Simulation summary

Formula & Space group & Functional & Reflectance (450 nm) [%] & Reflectance (550 nm) [%] & Reflectance (633 nm) [%] & Reflectance (650 nm) [%] \\
\hline
monoclinic ScPd$_6$Ga$_2$ & #12 & r²SCAN & 49 & 49 & 54 & 55 \\
monoclinic BaAg$_2$In$_2$ & #15 & r²SCAN & 53 & 58 & 62 & 62 \\
cubic CeMgNi$_4$ & #216 & r²SCAN & 52 & 63 & 61 & 61 \\
tetragonal WCo$_8$ & #139 & r²SCAN & 59 & 61 & 63 & 62 \\
orthorhombic SrIrAl & #57 & r²SCAN & 52 & 53 & 50 & 49 \\
hexagonal ScZr$_2$Al$_6$ & #191 & r²SCAN & 47 & 46 & 49 & 50 \\
hexagonal Y$_3$CoAl$_3$Ge$_2$ & #189 & r²SCAN & 50 & 51 & 49 & 49 \\
tetragonal ZrNi$_2$Pd & #123 & r²SCAN & 62 & 66 & 65 & 64 \\
PdPt3In4 & R3 & r²SCAN & 54 & 59 & 62 & 62 \\
rhombohedral Sr$_3$LaPd$_8$ & #160 & r²SCAN & 45 & 55 & 60 & 59 \\
orthorhombic Ti$_2$Ni$_3$Pd$_3$ & #47 & r²SCAN & 68 & 67 & 66 & 66 \\
hexagonal NaTl & #194 & r²SCAN & 61 & 69 & 67 & 66 \\